First-principles data

Vanadium substituting for aluminum in Al3 N4 Y1 (Cm) (chemically ordered alloy, 2a site, 4 N neighbors, mean bond length 1.95 Å) was studied in HSE (remark: this method missed its lab check), where its highest thermodynamically stable charge state equals 2 e and its lowest stable charge state q equals -1 e.
Interstitial lithium in cubic CdS (F4̄3m) was studied in r²SCAN with HSE06 band edges (remark: a lower state may be missing), where its highest thermodynamically stable charge state equals 1 e and its lowest stable charge state q equals 0.00 e.
Al on Pb's site in galena (PbS) (Fm-3m) was studied in r²SCAN+rVV10 with HSE06 band edges (remark: this method missed its lab check), where its highest thermodynamically stable charge state equals 1 e and its lowest stable charge state q equals 0.00 e.
Within DD-RSH-CAM, I on Sb's site in GaAlSb2 (P-4m2) (an ordered alloy) is found to have a highest thermodynamically stable charge state of 2 e and a lowest stable charge state q of 0.00 e.
Within DD-RSH-CAM, cobalt substituting for titanium in ordered PbZr₀.₅Ti₀.₅O₃ (R3m) (remark: a further charge may be stable; this method missed its lab check) is found to have a highest thermodynamically stable charge state of 4 e and a lowest stable charge state q of -2 e.
Within DD-RSH-CAM, P on S's site in Zn4SeS3 (P-43m) (an ordered alloy) (remark: a charge may not be stable; this method missed its lab check) is found to have a highest thermodynamically stable charge state of 3 e.
Within r²SCAN+rVV10 with HSE06 band edges, lithium substituting for arsenic in monoclinic As₂Se₃ (4e Wyckoff site, 3 Se neighbours, mean distance 2.42 Å) (remark: a further charge may be stable) is found to have a highest thermodynamically stable charge state of 2 e and a lowest stable charge state q of -2 e.
Sn on Se's site in γ-InSe (R3m) (on the 3a site with 3 In neighbours at a mean 2.65 Å) was studied in HSE (remark: a charge may not be stable), where its highest thermodynamically stable charge state equals 2 e.